{"formula": "clean Mo(110)", "case": "surface Mo atom (bonded to 10 Mo, and to Cl and Mo of the adsorbate; 0.1 Å above the adsorbate-free surface's top heavy atom) beside the adsorbed product of the step MoO2Cl* → MoO2* + Cl* (earlier: MoO2Cl2 dissociates at its bond to Cl), adsorbed at an areal density of 0.89/nm²", "xc": "r2SCAN on r2SCAN+rVV10 geometries", "remark": "the product may have lower forms", "Bader charge of Mo (ground state) [e]": 0.24, "Bader charge of Mo (with the core hole, counting its charge) [e]": -0.20}